First-principles data

* CsPSSe₂ in #71, (110) surface plane, t_film = 17.0 Å: HISS VBM depth below vacuum 5.8 eV
* strontium carbonate in #40, (110) surface plane, t_film = 10.7 Å: r2SCAN VBM depth below vacuum 5.9 eV
* NiRhF₆ (nickel rhodium fluoride) in #148, (101̄0) surface plane, t_film = 5.7 Å: r2SCAN VBM depth below vacuum 8.3 eV
* SrAg₂Te₂ (strontium silver telluride) in #139, (100) surface plane, t_film = 8.4 Å: PBEsol VBM depth below vacuum 3.9 eV
* CaMnCl₆ (calcium manganese chloride), neutral chlorine vacancy in a sheet, 32-site supercell: r2SCAN VBM depth below vacuum 7.5 eV
* In3GaPSb3 in Cm, (010) surface, 6.6 Å film: HSE06 VBM depth below vacuum 5.1 eV
* CsLiPbSe₂ (cesium lithium lead selenide), slab model of the (001) surface, around 10 Å in thickness, indices relative to the ordered structure's axes, outermost Cs exchanged for K: r2SCAN VBM depth below vacuum 4.4 eV
* Pt₃Hf₂S₇Se₃, neutral selenium vacancy (site 1 of 3) in a sheet, 30-site supercell: BEEF-vdW (remark: doubtful) VBM depth below vacuum 5.6 eV
* Cs₂YbCl₄ (cesium ytterbium chloride) in #139, (100) surface plane, t_film = 10.6 Å: PBEsol VBM depth below vacuum 1.9 eV
* Cd₄S₃Te in #8, (010) surface plane, t_film = 4.2 Å: HSE06 VBM depth below vacuum 6.5 eV
* orthorhombic potassium cyanide in #59, (001) surface plane, t_film = 15.8 Å: PBEsol VBM depth below vacuum 6.4 eV
* barium thioaluminate in #97, (100) surface plane, t_film = 15.3 Å: HSE06 VBM depth below vacuum 6.9 eV